Simulation summary

Within HSE06, O on S's site in 2H-MoS2 [P63/mmc] (2H polytype, at the measured lattice, charge 0, C3v symmetry, local vibrational mode: the highest of 3) is found to have a harmonic wavenumber of 567 cm-1.
Within B3LYP-D4/C-PCM, Si-N bond breaking in silicon nitride (modeled by the cluster Si(NH$_{2}$)(OH)$_{2}$-NHSiH$_{3}$) by an aqueous F⁻/NH$_{4}$⁺ etchant (reactants plus 3 explicit H2O, preformed etchant complex conc. 1 M, associative mechanism) (remark: this method missed its lab check; probably overstates the barrier, as another protonated group would leave first; ωB97M-V's Si-N barriers are far below those from measured etch rates) is found to have a Gibbs energy rise at 25 °C (between the two points that set ωB97M-V's barrier) of 56.6 kJ/mol.
Within HSE06 on r²SCAN geometries, an O atom (bonded to 4 Zn at 2.01 to 2.06 Å) in amorphous Ga-Zn oxide (Ga:Zn = 1:5) (defect-free, quenched sample 4) (remark: such values missed their lab check; a learned potential made the glass) is found to have a quadrupole coupling C_Q of ¹⁷O of -1.96 MHz.
Within r2SCAN, Zn-site Cu at the 30° Se-core Shockley partial in ZnSe [F$\bar{4}$3m] (dislocation with b = 1/6⟨112⟩ and u = ⟨110⟩ on the (111) slip plane, lowest-energy core found, one defect per 16.0 Å of dislocation) (remark: this method missed its lab check in Si; the core shifts or is rebuilt, so it depends on the defects' spacing; includes the potential of a charged line, which depends on the cell) is found to have a binding energy to the dislocation (positive if they attract, Fermi level 0.59 eV above the valence band) of 0.56 eV and a binding energy to the dislocation (positive if they attract, Fermi level 1.77 eV above the valence band) of -0.22 eV.